Calculated properties

compound, space group, system, theory, remark, result
organosilicate glass (SiCOH) with 25% of its bridges as Si-CH2-Si (Si32C16O48H32 model), -, one CH4 molecule, transition-state theory on rev-vdW-DF2 on r2SCAN+rVV10 geometries, "not checked against measurements; the glass is a bond-switching model; uncertain by an order of magnitude or more; a real film may be far more permeable; in some cells one of the path's saddles is unconfirmed, so the barrier may be too low", "log10 permeability in mol/(m s Pa) at 25 °C (dilute-gas limit, median of 5 cells) -33.1; log10 permeability in mol/(m s Pa) at 200 °C (dilute-gas limit, median of 5 cells) -26.3; log10 permeability in mol/(m s Pa) at 400 °C (dilute-gas limit, median of 5 cells) -22.8"
amorphous InGaZnO_x (In/Ga/Zn molar ratio 10/1/1), -, "O atom (bonded to 3 In and 1 Zn; 3.40 Å from the defect) at an O vacancy (charge +2; the missing O was bonded to 3 In; nearest metals In at 2.1 Å, In at 2.3 Å, In at 2.5 Å, In at 2.9 Å and In at 3.4 Å)", LAK on r2SCAN geometries, such values missed their lab check; a learned potential made the glass, C_Q(¹⁷O) -2.62 MHz
amorphous In-Ga oxide (In:Ga = 3:1), -, "In atom (bonded to 6 O; 3.88 Å from the defect) at an O vacancy (charge +2; the missing O was bonded to 4 In and 1 Ga; nearest metals Ga at 2.2 Å, In at 2.2 Å, In at 2.4 Å, In at 2.5 Å and In at 2.6 Å)", r²SCAN, "not checked against measurements; a learned potential made the glass; includes a lasting rearrangement of the glass; without the cell's charged background, about 0.2 eV higher per unit of positive charge; with the core hole its sign may differ", "initial-state In 1s core-level shift (CLS) from the mean In binding energy in the defect-free film -0.03 eV; In 1s binding energy shift without final-state effects, relative to the same atom in the absence of the defect 0.18 eV"
"C2H4 adsorbed on Si0.5Ge0.5(100)-(2×1), with one H on each dimer atom", -, "coverage 0.82 per nm², reacted: C2H5 (with H from the surface, on Si)", RPBE-D3//r2SCAN+rVV10, not checked against measurements; one random arrangement of the alloy; other products may be lower, adsorption energy of the reacted state relative to the gas-phase molecule (negative if exothermic) -1.46 eV
hcp ruthenium metal, -, "H_i diffusion, path: the lowest for long-range travel along one line", r²SCAN, -, diffusion barrier 0.53 eV
"ZnO (wurtzite), Be content 8.33% of cation sites", -, "(0001) layer biaxially strained by -2%, one quasi-random Zn44Be4O48 structure, one polar domain", r2SCAN+rVV10, -, electronic (clamped-ion) part of the piezoelectric coefficient e33 -0.72 C/m2; internal-relaxation part of the piezoelectric stress coefficient e33 1.76 C/m2; C33 (clamped-ion) 361 GPa
osmium (Os), No. 194, "free-standing (11-20) slab, 0.69 nm thick,, number of atomic layers N = 5", RPBE on rescaled r2SCAN geometries, -, "g(EF), electronic density of states per atom at the Fermi level 1.35 states/(eV atom)"
reaction CHF2OCH3⁺(g) → CH3OCHF(g) + F⁺(g), -, parent molecule: difluoromethyl methyl ether, ωB97M-V//ωB97X-D3(BJ), not checked against measurements, dissociation energy at 0 K 11.81 eV